DFT results

| crystal | symmetry | case | theory | a-axis lattice constant [Å] | unit-cell parameter c [Å] | ⟨dNN⟩ (dopant site, 3-fold coordination) [Å] | ΔV_atom/V_atom [%] |
|---|---|---|---|---|---|---|---|
| Ba3NiO4 | R-3c, #167 | substitutional chromium on the nickel site (Cr_Ni), 1 out of 4 | DFT (r2SCAN) | 7.833 | 16.79 | 1.772 | 0.868 |